compound	space group	method	result
tetragonal YAu8Al4	I4/mmm	r2SCAN meta-GGA	density 12.86 g/cm³; energy above competing phases 19 meV/atom; cohesive energy 4.03 eV/atom; states at Fermi level 0.36 per eV per atom
tetragonal LaSnO	P4/nmm	r²SCAN+rVV10	density 6.55 g/cm³; energy above competing phases -52 meV/atom; cohesive energy 5.92 eV/atom; states at Fermi level 0.20 per eV per atom
trigonal TiVGaN	P-3m1	r2SCAN meta-GGA	density 6.21 g/cm³; energy above competing phases 37 meV/atom; cohesive energy 5.34 eV/atom; states at Fermi level 0.45 per eV per atom
rhombohedral SbSiTe3	R-3	vdW-DF-cx	density 5.65 g/cm³; energy above competing phases -28 meV/atom
tetragonal Ca2SnSiAs4	I-4	r²SCAN+rVV10	density 4.18 g/cm³; energy above competing phases 113 meV/atom; cohesive energy 3.76 eV/atom
orthorhombic Ta7W5	Cmmm	r2SCAN meta-GGA	density 17.77 g/cm³; energy above competing phases 27 meV/atom; cohesive energy 8.03 eV/atom; states at Fermi level 0.80 per eV per atom
hexagonal WRu3	P-6m2	r2SCAN meta-GGA	density 14.32 g/cm³; energy above competing phases 131 meV/atom; cohesive energy 6.63 eV/atom; states at Fermi level 0.98 per eV per atom
cubic La4ZnTe3	Pm-3m	r²SCAN+rVV10	density 6.29 g/cm³; energy above competing phases 34 meV/atom; cohesive energy 4.69 eV/atom; states at Fermi level 0.59 per eV per atom
tetragonal RbAu3Sn4	P4/mmm	r2SCAN meta-GGA	density 9.16 g/cm³; cohesive energy 3.19 eV/atom; states at Fermi level 0.43 per eV per atom
tetragonal NaIn2Ga	P4/mmm	r²SCAN+rVV10	density 5.95 g/cm³; energy above competing phases 107 meV/atom; cohesive energy 2.44 eV/atom; states at Fermi level 0.41 per eV per atom
tetragonal PdVO4	I41md	r2SCAN meta-GGA	density 5.98 g/cm³; energy above competing phases 79 meV/atom; cohesive energy 4.91 eV/atom
Ta5Al3C	P63/mcm	r2SCAN meta-GGA	density 11.95 g/cm³; energy above competing phases 42 meV/atom; cohesive energy 6.87 eV/atom; states at Fermi level 0.30 per eV per atom
orthorhombic Rh2SnSi	Pmmn	r2SCAN meta-GGA	density 8.90 g/cm³; energy above competing phases -13 meV/atom; cohesive energy 5.40 eV/atom; states at Fermi level 0.29 per eV per atom
orthorhombic BaRhSn4	Pmma	r2SCAN meta-GGA	density 7.05 g/cm³; energy above competing phases 127 meV/atom; cohesive energy 3.81 eV/atom; states at Fermi level 0.46 per eV per atom
Ca2CrNbO6	P21/c	r²SCAN+U	density 4.65 g/cm³; energy above competing phases -25 meV/atom
Zr6IrSb2	P-62m	r2SCAN meta-GGA	density 8.30 g/cm³; energy above competing phases -35 meV/atom; cohesive energy 5.94 eV/atom; states at Fermi level 0.62 per eV per atom